Simulation summary

tetragonal Co1 Mn1 Ni6 (space group No. 123) was studied in GGA-PBEsol, where its average volume per atom equals 10.6 Å^3/atom.